formula, space group, case, functional, remark, cleaving energy [J m-2]
Fe2SSe, P4mm, "2D form, 2-layer-thick film", rev-vdW-DF2, doubtful, 0.41
ZrPtSe2Te2, Pm, "2D form, 2-layer-thick film", PBE+D3(BJ), -, 0.61
NiSb2Te4, R-3m, "2D form, 2-layer-thick film", vdW-DF-C09, -, 0.56
Janus SnSSe, -, "2D form, 2-layer-thick film", PBE+D3(BJ), -, 0.36